Simulation summary

With r²SCAN+rVV10, we obtain for the etch step HCl(g) → Cl (on 1 Ru) + H (on 1 O) (HCl splitting its H-Cl bond, starting over Ru and O) on Ru(0001), with a quarter layer of O in hcp hollows (2×2) (lateral cell area of 1.01 nm²) a ZPE correction to E$_{ads}$ before reaction of 0.05 eV and a ZPE(product) − ZPE(separated reactants) of 0.12 eV. With RPBE, we obtain for interstitial H at the Σ5(310)[001] STGB in CsCl-type NiAl (solute coverage of 1.29 nm⁻²) (remark: not checked against measurements) a lowest segregation energy relative to the same kind of site in bulk NiAl (negative if bound) of -0.69 eV. Calculations on gaseous AlH3(PH3) (name: trihydrido(phosphine)aluminium) with ωB97M-V//ωB97X-D3(BJ) yield a P-centred 3p character of the orbital holding the additional electron in the fragmented anion of 66 %, a H-centred 1s character of the orbital holding the additional electron in the fragmented anion of 19 %, an Al-centred 3p character of the orbital holding the additional electron in the fragmented anion of 11 % and a spatial extent (rms radius) of the excess-electron orbital in the fragmented anion of 2.1 angstrom. With hybrid DFT (HSE06), we obtain for the $\mathrm{Mn_{Ga}}$ defect in GaN (lowest-energy configuration for each charge state) (remark: not checked against measurements) a ΔV$_{rel}$ (q = -1, E$_{F}$ = E$_{V}$) of 4.4 Å3, a trace of the relaxation volume tensor for q = -1, E$_{F}$ at the CBM of -1.7 Å3, a biaxial strain coefficient of the formation energy ((001) plane, tensile strain positive) in charge state -1, Fermi energy at the valence-band maximum of -63 meV/% and a linear coefficient of E$_{f}$(ε) for uniaxial stress in the [100] direction, ε > 0 in tension, charge state -1, ε$_{F}$ at the VBM of -21 meV/%. With LAK on r²SCAN geometries, we obtain for an O atom (bonded to 2 In and 1 Ga; 2.97 Å from the defect) at interstitial H (charge -1; as H on metal; nearest metals Ga at 1.6 Å, Zn at 2.0 Å, Ga at 2.8 Å, In at 3.0 Å and Ga at 3.3 Å) in non-crystalline InGaZnO$_{4}$ (remark: such values missed their lab check; a learned potential made the glass; usually not the lowest form at this charge; includes a lasting rearrangement of the glass) a ¹⁷O quadrupole coupling C_Q (eQV_zz/h) of 5.46 MHz. With B2GP-PLYP-D3(BJ)//ωB97X-D3(BJ), we obtain for the gas-phase dissociative ionization e⁻ + MoO2Br → MoO2 + Br⁺ + 2 e⁻ (remark: not checked against measurements) an E$_{th}$ (thermochemical, 0 K) of 15.73 eV. With scalar-relativistic MP2, we obtain for an isolated neutral Nb–La atom pair (b = 0 trajectory on the lowest electronic state found, as a function of relative translational energy) (remark: not checked against measurements) a turning-point distance for a collision energy of 30 eV of 1.477 angstrom, a turning-point distance for a collision energy of 100 eV of 1.222 angstrom, a turning-point distance for a collision energy of 300 eV of 0.968 angstrom, a turning-point distance for a collision energy of 1000 eV of 0.709 angstrom and a turning-point distance for a collision energy of 3000 eV of 0.511 angstrom. Calculations on HfCl4 adsorbed on a full inhibitor layer of (dimethylamino)trimethylsilane (bound by SiMe3(NMe2) + H* → SiC3H9* + C2H7N; 2.7 per nm²) on amorphous Al$_{2}$O$_{3}$ film surface with an areal OH density of 7.2/nm² (lateral cell area: 1.11 nm²) with transition-state theory on r²SCAN+rVV10 (remark: not checked against measurements; one patch of a glass that a learned potential made; the slab has a lower form; with estimated vibrations) yield a k$_{B}$ T² d ln k$_{des}$/dT for molecular desorption at 250 °C of 0.77 eV, a log10(A$_{des}$ / s⁻¹) for molecular desorption at 250 °C of 18.6, a log10 of the rate coefficient for molecular desorption in s⁻¹ at 150 °C of 9.4, a log10 of the rate coefficient for molecular desorption in s⁻¹ at 250 °C of 11.2 and a log10 of the rate coefficient for molecular desorption in s⁻¹ at 350 °C of 12.4. With r²SCAN+rVV10, we obtain for a vacancy of O in free-standing monolayer SnO (remark: such values missed their lab check) a (1-/2-) thermodynamic transition level above the valence band edge of 3.20 eV, a (1-/2-) thermodynamic transition level below the conduction band edge of 0.22 eV and a CTL (-1/-2) w.r.t. vacuum of -2.66 eV. With DD-r²SCAN, we obtain for the $\mathrm{H_{i}}$-$\mathrm{H_{i}}$ complex in β-Si$_{3}$N$_{4}$ (lowest-energy configuration for each charge state) (remark: not checked against measurements) a minimum principal component of the elastic dipole tensor for q = 0 (positive = expansive) of -0.8 eV, a P$_{2}$ (q = 0), elastic dipole tensor eigenvalue with P$_{1}$ ≤ P$_{2}$ ≤ P$_{3}$ (positive for expansion) of 3.0 eV and a highest principal component of the elastic dipole tensor, P$_{max}$ (charge state 0, positive for expansion of the host) of 3.0 eV. Calculations on an additional H atom in a-MoN (in one cell, at the most stable site, with nearby atoms N 1.03, N 2.16, Mo 2.34 Å away) with DFT (r2SCAN) (remark: a learned potential made the glass) yield a lowest of the three normal-mode frequencies of hydrogen in a rigid host of 802 1/cm, a frequency of the second-lowest of the three hydrogen vibrational modes with the host held fixed of 999 1/cm and a H vibrational frequency (frozen host, highest of three modes) of 3180 1/cm. Calculations on the IrSi(011) slab with one Ag atom substituted at the Ir site 0.8 Å below its Si-terminated surface (c > a > b cell setting) with BEEF-vdW on rescaled rev-vdW-DF2 geometries (remark: the same calculation in rev-vdW-DF2 missed its lab check on pure metals) yield a reaction energy ΔE for host + Ag(s) → Ag-substituted host + Ir(s) of 1.06 eV and a segregation energy ΔE$_{seg}$ referenced to a like site 3.5 Å beneath the surface (negative values favour this site) of -0.56 eV.